First-principles data

- Li2SrGeSe4 [I-42m], at 0.5 GPa: HSE06 lattice constant a 6.871 Å, lattice constant c 8.082 Å, density 4.265 g/cm³, mean distance to the nearest neighbour 2.514 Å, shortest distance from Sr to its first shell of neighbours 3.229 Å, longest distance from Sr to its first shell of neighbours 3.311 Å
- In3BN2As2 [Pmm2]: LDA density of states within about 0.2 eV of the Fermi level 0.418 states/eV per atom
- URuB4 [Cmmm], uniaxially strained by +1% along [001]: HSE06 theoretical band gap 0.00 eV
- KBaBi [F-43m]: r2SCAN (remark: doubtful) hole mass (harmonic mean over directions) 1.118 m_e
- InB4N2As3 [R3m]: vdW-DF3-opt2 (remark: doubtful: it includes the strain energy of another functional's geometry) formation energy 0.06 eV/atom
- SrRhAg2F8 [I-4m2], external pressure of 6 GPa: r2SCAN net magnetic moment 0.08 μB/atom
- Cu2GaMnSe4 [C2]: PBEsol volume 21.3 Å³/atom
- Sc4NiPt3Cu4Sn4 [P-43m]: LDA density of states within about 0.4 eV of the Fermi level 0.381 states/eV per atom
- p-chloranil (C6Cl4O2): rVV10 lowest optical phonon at the zone centre (negative if imaginary) 19.15 cm⁻¹
- Co6GaAl5 [Cmmm], (001) biaxial strain, ε = +0.5%: SevenNet-0 (machine-learned potential) volume 11.7 Å³/atom
- LaZnAlGaGe [P4mm]: r2SCAN volume 20.0 Å³/atom
- CsNa2Sb [R-3m]: rMGGAC mean electron effective mass 0.25 m_e
- BNH5F [Cmc2_1]: HSE06+D3 theoretical smallest direct gap 7.735 eV, median energy of the optical transitions 15.03 eV
- AuS [Fm-3m]: HSE06+D3(BJ) (remark: doubtful: it includes the strain energy of another functional's geometry) energy relative to the P21/c structure 246.4 meV/atom
- α-SrAl2O4: PBEsol onset of strong absorption (10 per μm) 5.624 eV, reflectance at 589 nm 7.701 %, refractive index at 589 nm 1.768, extinction coefficient at 589 nm 0.000, refractive index at 193 nm 2.193, extinction coefficient at 193 nm 0.264; vs experiment: refractive index 1.663 (at 589 nm, greatest principal value)
- CrIn2Se2S2 [Imma], spin-unpolarized: r2SCAN volume 22.4 Å³/atom